Computed values

PET-OMat-S (machine-learned potential) gives rhombohedral germanium selenide a minimum optical phonon frequency ω_min at the Γ point (imaginary modes negative) of 109.0 cm^-1.
MACE-MPA-0 (machine-learned potential) predicts that orthorhombic NbO4Ru in No. 65 has a minimum optical phonon frequency ω_min at the Γ point (imaginary modes negative) of -98.91 cm^-1.
PET-OMat-S (machine-learned potential) predicts that GeSb2Se2Te2 in Imm2 has a minimum optical phonon frequency ω_min at the Γ point (imaginary modes negative) of -76.54 cm^-1.
DFT (PBEsol) gives In2NSb in P3m1 a minimum optical phonon frequency ω_min at the Γ point (imaginary modes negative) of 33.35 cm^-1.
DFT (PBE) predicts that orthorhombic Cd2O4Ti in No. 55 (with the lattice vectors of Cd2SnO4) has a minimum optical phonon frequency ω_min at the Γ point (imaginary modes negative) of -245.3 cm^-1.
PBEsol+U predicts that PbZnTe2 in P-4m2 has a minimum optical phonon frequency ω_min at the Γ point (imaginary modes negative) of 33.69 cm^-1, a mean clamped-ion dielectric constant of 10.67 and a mean long-wavelength refractive index of 3.267.
PET-OMat-S (machine-learned potential) predicts that orthorhombic magnesium aluminate (MgAl2O4) in No. 74 ((010) in-plane biaxial strain of -1.2%) has a minimum optical phonon frequency ω_min at the Γ point (imaginary modes negative) of 225.3 cm^-1.
DFT (PBE) predicts that MgGeTi2O6 in R3 has a minimum optical phonon frequency ω_min at the Γ point (imaginary modes negative) of 53.86 cm^-1.
WC predicts that beta-tin nitride has a minimum optical phonon frequency ω_min at the Γ point (imaginary modes negative) of -94.20 cm^-1.
SevenNet-0 (machine-learned potential) gives TaMoN2 in P-6m2 (remark: doubtful: it relaxed to a cell whose proportions differ from the given one's by over 8%) a minimum optical phonon frequency ω_min at the Γ point (imaginary modes negative) of 52.32 cm^-1.
MEAM (force field) gives orthorhombic Co7Cu3 in No. 38 a minimum optical phonon frequency ω_min at the Γ point (imaginary modes negative) of 78.32 cm^-1.
GFN1-xTB (tight binding) predicts that monoclinic C2N2NbTi5 in No. 5 has a minimum optical phonon frequency ω_min at the Γ point (imaginary modes negative) of 152.8 cm^-1.
PET-MAD-S 1.6 (machine-learned potential) gives trigonal Cu2Pt in No. 164 ((0001) in-plane biaxial strain of +1.5%, no out-of-plane cell relaxation) a minimum optical phonon frequency ω_min at the Γ point (imaginary modes negative) of 81.87 cm^-1.
PET-OMat-S (machine-learned potential) gives Fe4TeSO12 in Cmmm a minimum optical phonon frequency ω_min at the Γ point (imaginary modes negative) of 62.06 cm^-1.
WC predicts that SiGe in Pmma (-1.2% biaxial strain in the (100) plane) has a minimum optical phonon frequency ω_min at the Γ point (imaginary modes negative) of 95.61 cm^-1.
PET-OMat-S (machine-learned potential) predicts that alpha2-GaTi3 ((0001) in-plane biaxial strain of -0.75%) has a minimum optical phonon frequency ω_min at the Γ point (imaginary modes negative) of 144.4 cm^-1.